Calculated properties

| crystal | space group | system | theory | remark | result | experiment |
|---|---|---|---|---|---|---|
| O₄Ru | No. 15 | - | GW (G₀W₀@PBEsol) | - | calculated E_g (direct) 4.844 eV | - |
| CsMg3ZnPAs2 | Pmm2 | -1.5% biaxial strain in the (010) plane | GW (G₀W₀@r2SCAN) | - | calculated E_g (direct) 1.825 eV; median optical excitation energy 5.035 eV | - |
| KGaSnS4 | I-4 | - | DD-r2SCANH | - | calculated E_g (direct) 4.253 eV | KGaSnS4 (cubic, Pa-3): band gap = 2.1 eV |
| GeSi₄Sn | No. 156 | - | AM05 | doubtful: the gap is so narrow that the bands may be crossed or inverted | calculated E_g (direct) 0.175 eV | - |
| N₆NiSi₆Zn | No. 225 | - | GGA-PBEsol | - | calculated E_g (direct) 0.558 eV | - |
| C₁₆H₈N₂ | No. 2 | at 1 GPa | SCC-DFTB+LJ (tight binding) | - | calculated E_g (direct) 2.042 eV | - |
| S₃Zr | No. 63 | at 4.5 GPa | HSE06+D3(BJ) | - | calculated E_g (direct) 1.588 eV | S3Zr (ZrSe3 type, P21/m) at ambient pressure: smallest direct gap = 2.57 eV (single crystal, E perpendicular to b, optical absorption) |
| BiLiO₆Si₂ | No. 146 | - | GW (G₀W₀@HSE06) | - | calculated E_g (direct) 5.588 eV | - |
| pyrite-type GeN₂ | - | -1% uniaxial strain along [111] | HSE | - | calculated E_g (direct) 4.680 eV; median optical excitation energy 10.44 eV; strain energy 1.831 meV/atom; longitudinal stress in uniaxial tension (+) or compression (−) -6.560 GPa | - |
| BiI₆InK₂ | No. 146 | - | MS2 | - | calculated E_g (direct) 1.416 eV | - |
| CaF₆LiLu | No. 143 | - | HSE | - | calculated E_g (direct) 10.31 eV | - |
| PbSnCdSe3 | Imm2 | - | HSE | - | calculated E_g (direct) 1.153 eV | - |